First-principles data

| Formula | Symmetry | Case | Theory | Result |
|---|---|---|---|---|
| Mg5ZnS3Se3 | R3, No. 146 | - | HSE06 | calculated band gap Eg 3.59 eV |
| ZnSc2SnN4 | I-4, No. 82 | fixed ZnAl2SnN4 cell | r²SCAN+D3(BJ) | lowest optical-branch frequency at the BZ center (negative for an imaginary mode) 141.2 cm^-1; average ε∞ 6.127; long-wavelength index of refraction (isotropic average) 2.475; optical birefringence (extraordinary minus ordinary) -0.015 |